With LAK, we obtain for B2 PdMg (+2% [001] uniaxial strain) (remark: doubtful) a strain-induced change in total energy of -0.994 meV atom⁻¹.